Computed values

Q: What does r2SCAN+rVV10 give for the reaction O-[C3H9Si]* + HfCl4 → O-HfCl3* + [C3H9Si]Cl at a full inhibitor layer of (dimethylamino)trimethylsilane (bound by SiMe3(NMe2) + H* → SiC3H9* + C2H7N; 2.8 per nm²), less one molecule per cell, on amorphous SiO2 with 4.1 OH per nm² (1.45 nm² cell) (remark: one patch of a glass that a learned potential made; the slab has a lower form)?
A: The Bader charge of the reacting O atom at the transition state is -1.57 e, the Bader charge of the reacting Si atom at the transition state is 2.84 e, the Bader charge of the reacting Hf atom at the transition state is 2.55 e and the Bader charge of the reacting Cl atom at the transition state is -0.65 e.